DFT results

When substitutional Y on the Hf site paired with substitutional Si on the Hf site in o-HfO2 in Pca21, no. 29 (charge 0, spin 1/2, about C1 symmetry, nucleus: Hf with 7 O at 1.99 to 2.24 Å, 1.99 Å from the atom with the most spin) is calculated with hybrid DFT (HSE06) (remark: a lower, rearranged state exists; the electron may be partly the host's own; the isotropic part lacks core polarization), the isotropic component of the ¹⁷⁷Hf hyperfine tensor is -23.8 MHz and the dipolar ¹⁷⁷Hf hyperfine coupling constant T (A∥ = a_iso + 2T) is -0.68 MHz.